First-principles data

amorphous SiO2 with 4.1 OH/nm², band of the O-H stretch of hydrogen-bonded OH bonded to Si (the lower in wavenumber of 2 such; one mode per cell) at the reacting site before the step O-H* + O-MoCl4* → (O)2MoCl3* + HCl (earlier: MoCl5 binds at O-H and loses Cl as HCl), slab model with a cell area of 1.5 nm²
functional: r2SCAN+rVV10
remark: one small patch, and a learned potential made the glass
mean length of the stretching bonds: 0.972 Å
Cartesian force constant between the bond's two atoms (along the bond): 44.0 eV/Å²
hydrogen-bond length from H to Cl: 2.23 Å